We ran PBE+D3 on a neutral Zn vacancy (site 3 of 5) in Mg2Zn5O7 (R3m) (42-atom cell) and found that its computed largest energy gap near the Fermi level is 1.062 eV and its computed HOMO-LUMO gap is 0.000 eV.

When a 2D sheet of SnGeSb₄Te₈ (C2/m) (1 layer) is calculated with LDA, the VBM depth below vacuum is 4.96 eV.

When Zr₂CS MAX phase (112̄0) (P6₃/mmc) (8.6 Å film) is calculated with PBE, the average nearest-neighbor distance is 2.335 Å, the slab thickness between the outermost nuclei is 7.273 Å and the minimum interatomic distance is 2.223 Å.

We ran PBEsol on monoclinic Bi₂O₃ (0 1 0) (4.0 Å film) and found that its average nearest-neighbor distance is 2.104 Å, its slab thickness between the outermost nuclei is 2.882 Å and its minimum interatomic distance is 2.061 Å.

We ran r²SCAN on a neutral Pt vacancy in pyrite-type PtSb2 (Pa-3) (24-atom cell) and found that its density of states within about 0.4 eV of the Fermi energy is 0.339 states/eV per atom.

We ran r²SCAN on Li2RhGa (F-43m) and found that its density of states within about 0.4 eV of the Fermi energy is 0.311 states/eV per atom.

We ran PBE on a Ga substitutional on Al in FeSi-type AlPt (6.25% Ga) and found that its a-axis lattice constant is 4.919 Å, its ⟨d⟩ from the doped site to its 7 NNs is 2.652 Å and its per-atom volume change ΔV/V0 is 0.157 %.

When a 2D sheet of Ga₄In₂Se₃S₃ (Cm) (1 layer) is calculated with HSE06@PBE, the computed Eg^dir is 2.858 eV.

We ran LDA on β-WP₂ and found that its density of states within about 0.2 eV of the Fermi energy is 0.183 states/eV per atom.

When Ti3Pt3Ge2Si (I-4m2) is calculated with PBE (remark: doubtful), the average electron effective mass is 0.55 m0.

When AlGaScY₂N₅ (Cm) is calculated with PET-OMAD-S (machine-learned potential) (remark: doubtful: the cell and its end members may not have kept one structure), the formation energy referenced to the Cm phases of Y₂Sc₂AlN₅ and Y₂Ga₂AlN₅ is 25.51 meV/atom.

We ran PBE on neutral antisite Cu on the Bi sublattice in CuBi (P6₃/mmc) (32-atom cell) and found that its density of states within about 0.4 eV of the Fermi energy is 0.416 states/eV per atom.

When Pb₆CdMg₅O₁₂ (I4mm) is calculated with r²SCAN+rVV10, the hole effective mass (harmonic mean over directions) is 1.360 m0.

When Hf substituting for Zr (site 3 of 3) in Zr3WTiC5 (R3m) (16.7% Hf) is calculated with rev-vdW-DF2, the density of states within about 0.4 eV of the Fermi energy is 0.246 states/eV per atom.

We ran PBE on Al₄CoRu (112̄0) (R3̄m) (6.1 Å film) and found that its average nearest-neighbor distance is 2.436 Å, its slab thickness between the outermost nuclei is 4.311 Å and its minimum interatomic distance is 2.387 Å.

We ran HSE06 on a Lu substitutional on Y (site 1 of 3) in Y₃LaO₆ (P3m1) (1 in 12) and found that its computed largest energy gap near the Fermi level is 5.575 eV and its computed HOMO-LUMO gap is 5.575 eV.

Measurements on CdO (Fm-3m) find a Debye temperature of 415 K (cubic). We ran PBE+D3(BJ) on monteponite (CdO) and found that its polycrystalline longitudinal sound velocity is 4.965 km/s, its transverse sound velocity vt of the polycrystalline aggregate is 2.438 km/s and its Debye temperature derived from elastic moduli is 343.3 K.

When an As substitutional on S (next to 3 Mo) in MoTiS₄ (P6̄m2) (1 in 16) is calculated with LDA, the density of states within about 0.4 eV of the Fermi energy is 0.389 states/eV per atom.

When Sc₂O₃ (C2/m) is calculated with r²SCAN, the a-axis lattice constant is 11.82 Å, the length of lattice vector b is 3.152 Å and the unit cell dimension c is 6.757 Å.

When a Bi substitutional on vanadium in Nb₂VCN₂ (P6̄m2) (1 in 4) is calculated with r²SCAN, the substitution energy E_sub is 7.40 eV.

When the neutral Ge self-interstitial in Ge₁₁Si₃ (P1) (42-atom cell, Si-rich) is calculated with PBE (remark: doubtful: it includes the strain energy of another functional's geometry), the formation enthalpy is 3.91 eV.

When MoW₂Si₆ (0 0 1) (C222) (6.6 Å film) is calculated with PBE, the average nearest-neighbor distance is 2.536 Å, the slab thickness between the outermost nuclei is 4.546 Å and the minimum interatomic distance is 2.454 Å.

When Sn2Ge2Hf3SiO16 (Pmm2) is calculated with PBEsol, the volume is 11.1 A^3/atom.

When InSc₂YN₄ (I4/mmm) is calculated with PET-OMAD-S (machine-learned potential), the minimum optical phonon frequency ω_min at the Γ point (imaginary modes negative) is 142.4 cm^-1.

When a neutral Ag vacancy defect in AgTa₃ (Pm3̄n) (32-atom cell, Ag-rich) is calculated with PBEsol, the formation enthalpy is 2.53 eV.

When Ni₂CoSi₆ (Immm) is calculated with WC, the density of states within about 0.4 eV of the Fermi energy is 0.170 states/eV per atom.

When Zr4Sc2GaTe2 (Amm2) is calculated with r²SCAN, the density of states within about 0.4 eV of the Fermi energy is 0.451 states/eV per atom and the formation energy referenced to the P6̄2m phases of Sc₆GaTe₂ and Zr₆GaTe₂ is -18.07 meV/atom.

When As substituting for S (site 2 of 3) in Sn2S3Te (P3m1) (1 in 12) is calculated with r²SCAN, the density of states within about 0.4 eV of the Fermi energy is 0.280 states/eV per atom.

When WC-type MoN (112̄0) (P6̄m2) (10.0 Å film) is calculated with r²SCAN (remark: doubtful: it includes the strain energy of another functional's geometry), the E_surf is 2.04 J m⁻².

When the (11-20) surface of SnGe (P63mc) (6.5 Å film, hydrogen-capped) is calculated with PW91, the E_surf with the bulk solid and H₂ molecules as reference states is 0.303 J m⁻².

When a 2D sheet of Ge₂SSe (P2₁/m) (1 layer) is calculated with rev-vdW-DF2, the average electron effective mass is 0.28 m0.

When MoW₂Ge₂Si₄ (0 1 0) (Imm2) (19.6 Å film) is calculated with PBE, the E_surf is 2.16 J m⁻².